We ran HSE06 on the (100) surface plane of tetragonal Fe-Co-Sn compound FeCoSn$_{4}$ (I422) (t$_{film}$ = 12.6 Å) and found that its DOS within ~0.2 eV of E$_{F}$ is 0.325 states/eV per atom, its spin polarisation near the Fermi level is 0.09 % and its maximum site-projected spin moment is 2.824 μ_B.